{"compound": "P42/mnm phase of SnO2 in which tungsten substitutes for 2.08% of the tin atoms (5.7×10²⁰ dopants per cm³)", "system": "neutral dopants in a periodic supercell, undoped r2SCAN lattice parameters, without SOC", "method": "LAK on r2SCAN geometries", "remark": "not checked against measurements", "mean energy of the lowest majority-spin W d level in the conduction band (above the valence band edge) [eV]": 3.24, "bottom of the lowest majority-spin W d level in the conduction band (above the valence band edge) [eV]": 3.24, "top of the lowest majority-spin W d level in the conduction band (above the valence band edge) [eV]": 3.26, "occupancy f of the lowest W-d level in the CB (majority spin) [%]": 0.0, "share on W of the lowest majority-spin W d level in the conduction band [%]": 66}
{"compound": "InGaZnO4 (space group R3m) doped with 1.4×10²¹ cm⁻³ W on 11.1% of the Ga sites", "system": "gallium and zinc occupying different crystal layers, neutral dopant superlattice, r2SCAN cell parameters of the undoped host, site symmetry m (Cs), SOC excluded", "method": "LAK on r2SCAN geometries", "remark": "not checked against measurements; another form is close in energy, and other methods may prefer it", "mean energy of the lowest majority-spin W d level in the conduction band (above the valence band edge) [eV]": 2.32, "bottom of the lowest majority-spin W d level in the conduction band (above the valence band edge) [eV]": 2.30, "top of the lowest majority-spin W d level in the conduction band (above the valence band edge) [eV]": 2.34, "occupancy f of the lowest W-d level in the CB (majority spin) [%]": 100, "share on W of the lowest majority-spin W d level in the conduction band [%]": 71}